Simulation summary

Q: What does r²SCAN give for Cl substituting for N in MoN in P63/mmc (6.25% Cl)?
A: The electronic DOS in a window of about ±0.4 eV centered on the Fermi energy is 0.459 states/eV per atom.

Q: What does HSE12 give for the (100) surface of SrLaNiO$_{4}$ in No. 107 (thickness t = 7.6 Å)?
A: The maximum local spin moment is 1.377 μ_B.